PET-OMat-S (machine-learned potential) gives Ti3Ga (Cmcm, orthorhombic) a formation energy from the elements of -0.32 eV per atom. rev-vdW-DF2 gives As10Te3 (R-3m, rhombohedral) a formation energy from the elements of 0.02 eV per atom. r2SCAN predicts that Mg2SnZn2Te5 (I-4m2, tetragonal) has a formation energy from the elements of -0.60 eV per atom. PBEsol gives InCu7O4 (C2/m, monoclinic) a formation energy from the elements of -0.40 eV per atom. r2SCAN predicts that SrLi2O2 (I41/amd, tetragonal) has a formation energy from the elements of -2.23 eV per atom. MACE-MPA-0 (machine-learned potential) gives NaLaZr2O6 (C2/c, monoclinic) a formation energy from the elements of -3.21 eV per atom. r2SCAN predicts that TaNb2Si6 (I212121, orthorhombic) (ordered I212121 structure with 67% unlike-atom pairs) has a formation energy from the elements of -0.51 eV per atom. HSE06+D3(BJ) gives TiS3 (titanium trisulphide) (Cmcm, orthorhombic) (remark: doubtful: it includes the strain energy of another functional's geometry) a formation energy from the elements of -1.24 eV per atom.